First-principles data

Calculations on ullmannite-type BiIrS with DFT (r2SCAN) yield a net moment of 0.00 μB/atom.
With DFT (r2SCAN), we obtain for ZnB2O4 (Pc) a net moment of 0.00 μB/atom.
Calculations on (C3N3Cl3)(Cl2)3 (R3) with PBE+D3 yield a net moment of 0.00 μB/atom.
Calculations on CoFe₄O₈ (R3m) with r2SCAN+U yield a net moment of 0.38 μB/atom.
Calculations on HgFe₂Se₄ (Pc) with r2SCAN+rVV10 yield a net moment of 0.00 μB/atom.
With DFT (r2SCAN), we obtain for Th₂OsSi₃ (Imm2) a net moment of 0.00 μB/atom.
Calculations on anti-CdI2-type Ti₂O (P-3m1) with DFT (PBE) yield a net moment of 0.00 μB/atom.
Calculations on Sr2CrMoO6 (C2/m) with r2SCAN+U yield a net moment of 0.00 μB/atom.
Calculations on AgScSe₂ (R3m) with r2SCAN+rVV10 yield a net moment of 0.00 μB/atom.
With DFT (PBE), we obtain for Cs₃CoI₅ (I4/mcm) a net moment of 0.00 μB/atom.
With r2SCAN+U, we obtain for dolomite-type TmCr(BO₃)₂ (remark: 4f moments left out; the magnetic order is undecided) a net moment of 0.30 μB/atom.
Calculations on Er₂Be₆O₉ (C2) with DFT (PBE) (remark: 4f moments left out) yield a net moment of 0.00 μB/atom.
With DFT (PBE), we obtain for CuO (P42/m) a net moment of 0.04 μB/atom.
With hybrid DFT (HSE06), we obtain for LiLuO₂ (I4₁/amd) a net moment of 0.00 μB/atom.
Calculations on Nb₆SnSb (Pm-3) with DFT (PBE) yield a net moment of 0.00 μB/atom.
Calculations on Be3SiB2 (Ia-3) with r2SCAN+rVV10 yield a net moment of 0.00 μB/atom.
Calculations on Lu₂CoRuO₆ (P2₁/m) with r2SCAN+U yield a net moment of 0.00 μB/atom.
With DFT (r2SCAN), we obtain for HfNb₃BeB₃ (Pmm2) a net moment of 0.00 μB/atom.
Calculations on Ag₂Se (R-3) with DFT (r2SCAN) yield a net moment of 0.00 μB/atom.
Calculations on KGaGe₂S₆ (P1) with r2SCAN+rVV10 yield a net moment of 0.00 μB/atom.
Calculations on CuMg2GaS4 (Pmn21) with r2SCAN+rVV10 yield a net moment of 0.00 μB/atom.
With DFT (r2SCAN), we obtain for Hf₅Sn₃C (P6₃/mcm) a net moment of 0.00 μB/atom.
With DFT (r2SCAN), we obtain for CoNi₅ (P-62m) a net moment of 0.92 μB/atom.
With hybrid DFT (HSE06), we obtain for cubic perovskite TlMnCl3 (Pm-3m) a net moment of 0.00 μB/atom.
With DFT (r2SCAN), we obtain for ScNbAl2 (I4/mmm) a net moment of 0.00 μB/atom.
Calculations on Ge₂TeSe (R3m) with DFT (PBE) yield a net moment of 0.00 μB/atom.
With DFT (r2SCAN), we obtain for CrV2O7 (C2) a net moment of 0.20 μB/atom.
With HSEsol, we obtain for CuBS₂ (Pna2₁) a net moment of 0.00 μB/atom.
With r2SCAN0, we obtain for CsBeAsO4 (Pna21) a net moment of 0.00 μB/atom.
Calculations on AgCuB₂Se₄ (I-4) with HSEsol yield a net moment of 0.00 μB/atom.
Calculations on YSeBr (Pmmn) with r2SCAN+rVV10 yield a net moment of 0.00 μB/atom.
With r2SCAN+U, we obtain for NiP₂O₅F₂ (C2) a net moment of 0.00 μB/atom.